DFT results

Compound & Symmetry & Method & Remark & Theoretical band gap Eg [eV] \\
\hline
Y4AlO6(AsO4) & Cc & HSE & - & 5.4 \\
Pr8O7Br8 & P-4m2 & HSE & 4f levels left out & 1.9 \\
NbYN2 & P63/mmc, #194 & HSE & - & 0.3 \\
W24N47F & C2, #5 & r2SCANh & - & 0.9 \\
Ca2HgO4 & C2/m, #12 & r²SCAN & - & 2.4 \\
ZrTe2 & P63mc, #186 & r2SCAN+rVV10 & - & 0.0 \\
Bi12Ir4Li & Im-3, #204 & r2SCAN+rVV10 & - & 0.0 \\
Cr4Rb2O13 & P21/c, #14 & HSE & - & 3.3 \\
CuSi2N3 & Cmc21, #36 & DD-RSH-CAM with spin-orbit coupling & - & 4.4 \\
ZnBa2H6 & P-3m1, #164 & HSE & - & 2.5 \\
Be2TiN2 & P63/mmc & r2SCANh & - & 1.3 \\
AlMgNaB26C6N20 & P3, #143 & HSE & - & 0.1 \\
IrSnTe & P21/c, #14 & G0W0 with spin-orbit coupling & - & 0.8 \\
IrNa2N & P3121, #152 & r2SCANh & - & 1.8 \\
AgAlAsO4F & C2/c, #15 & HSE & - & 3.6 \\
W8Sb16O47S & P1, #1 & r2SCANh & - & 2.2 \\
monoclinic TaLaO4 & - & GW (G₀W₀@r2SCAN) & - & 5.5 \\
ZrHf2GeO8 & I-42m, #121 & HSE & - & 6.0 \\
ZnBeRb2As2 & Pccm, #49 & HSE06+D3 & - & 0.9 \\
Pt2CsTe3 & R-3m, #166 & HSE & - & 1.1 \\
AlFe3ZrSc & P63mc, #186 & r²SCAN & - & 0.0 \\
Sn7TcMg8Sb16 & P-4, #81 & r2SCAN+rVV10 & - & 0.4 \\
Co3Th3Sb4 & I-43d, #220 & HSE & - & 0.0 \\
cubic ScF3 & - & HSE & - & 8.8 \\